Simulation summary

crystalline IrPt/a-Al2O3
functional: r2SCAN
remark: a learned potential made the glass
work function Φ of the detached electrode: 5.576 eV
unrelaxed W_sep: 1.188 J/m^2

crystalline ZrAlN2/a-HfO2, with 4.5 interfacial O atoms per nm²
functional: r2SCAN
remark: a learned potential made the glass
work function Φ of the detached electrode: 5.036 eV

largely disordered AlCu/a-HfSiO4, with 4.5 interfacial O atoms per nm²
functional: r2SCAN
remark: a learned potential made the glass
work function Φ of the detached electrode: 4.867 eV

Nb3Ca on amorphous ZrO2
functional: r2SCAN
remark: a learned potential made the glass
work function Φ of the detached electrode: 2.888 eV
unrelaxed W_sep: 3.320 J/m^2

crystalline Zr3AlN4 on amorphous Al2O3 with 7 O/nm² between them
functional: r2SCAN
remark: a learned potential made the glass
work function Φ of the detached electrode: 4.990 eV

CoPt/a-Al2O3
functional: r2SCAN
remark: a learned potential made the glass
work function Φ of the detached electrode: 4.787 eV
unrelaxed W_sep: 1.438 J/m^2

crystalline PdTi on amorphous Al2O3 with 2 O/nm² between them
functional: r2SCAN
remark: a learned potential made the glass
work function Φ of the detached electrode: 4.238 eV
unrelaxed W_sep: 3.506 J/m^2

crystalline W3ScN4 on amorphous ZrO2 with 7 O/nm² between them
functional: r2SCAN
remark: a learned potential made the glass
work function Φ of the detached electrode: 5.238 eV

largely disordered PbRu on amorphous HfO2 with 7 O/nm² between them
functional: r2SCAN
remark: a learned potential made the glass
work function Φ of the detached electrode: 4.253 eV

crystalline TiWC2 on amorphous HfSiO4 with 7 O/nm² between them
functional: r2SCAN
remark: a learned potential made the glass
work function Φ of the detached electrode: 5.281 eV

crystalline W3HfN4/a-Al2O3, with 2 interfacial O atoms per nm²
functional: r2SCAN
remark: a learned potential made the glass
work function Φ of the detached electrode: 5.487 eV
unrelaxed W_sep: 1.747 J/m^2

crystalline Ta3Ag on amorphous Al2O3 with 7 O/nm² between them
functional: r2SCAN
remark: a learned potential made the glass
work function Φ of the detached electrode: 4.599 eV
unrelaxed W_sep: 1.922 J/m^2